Simulation summary

Pb2GeS3 (space group P-3m1), -1.2% biaxial strain in the (0001) plane by PBEsol -> strain perpendicular to the (0001) plane 1.187 %
Al4P3As (space group Amm2), on the lattice of Ga4P3As by GFN1-xTB (tight binding) -> polycrystalline shear modulus in the Voigt-Reuss-Hill approximation 31.96 GPa, VRH Young's modulus 79.37 GPa, VRH Poisson's ratio 0.242, vL (polycrystal) 6.117 km/s, transverse sound velocity vt of the polycrystalline aggregate 3.570 km/s, ΘD (elastic) 415.6 K